OH-terminated amorphous SiO₂ (4.1 OH nm⁻²), reaction O-H* + Zr(NMe2)4 → O-Zr(NMe2)3* + HNMe2 (Zr(NMe2)4 = tetrakis(dimethylamido)zirconium) at a full inhibitor layer of bis(dimethylamino)dimethylsilane (bound by SiMe2(NMe2)2 + H* → SiC4H12N* + C2H7N; 2.1 per nm²), surface cell area 1.45 nm², p = 10 Pa
functional: transition-state theory on HSE06-D3(BJ)//r2SCAN+rVV10
remark: not checked against measurements; one patch of a glass that a learned potential made; the slab has a lower form; with estimated vibrations
Arrhenius activation energy of the surface reaction starting from the adsorbed state at 250 °C: 0.68 eV
log10 of the surface reaction rate constant relative to the adsorbed state, k in s⁻¹, T = 250 °C: 3.4
log10 of the rate constant of the reverse reaction in s⁻¹ at 250 °C: 4.0
log10 γ (γ = reaction probability per collision) at 250 °C: -9.2